## Si$_4$O$_5$N$_2$/Si(001) interface, Si atom (bonded to 1 F at 1.58 Å, 2 O at 1.64 to 1.65 Å and 1 N at 1.75 Å; bonded to the added F; 2.4 Å into the amorphous Si4O5N2 from the interface) at an O vacancy with added F (charge 0; spin moment 1 μB; 2.1 Å into the amorphous Si4O5N2 from the interface) in a stack
HSE06 ΔSCF results
remark: atoms' shifts narrowly missed their lab check; one small model of the interface; the mean of any spin-split line; the frozen core made Si's shifts 12% too large in test molecules
change in the same atom's Si 2p binding energy on introducing the defect: 0.42 eV

## Si–Si bond scission by HF$_2$⁻ in water for the silicon model cluster SiH$_2$(SiH$_3$)–SiH$_3$, 2 additional explicit H₂O, etchant at 1 mol L⁻¹, associative reaction path
PBE0-D3(BJ)/SMD//B3LYP-D4 results
remark: this method missed its lab check; in ωB97M-V/SMD it lies below a neighboring minimum, so is no barrier from that side
relative Gibbs energy of TS2 (Si-Si cleavage, 25 °C, separated reactants = 0): 98.9 kJ mol⁻¹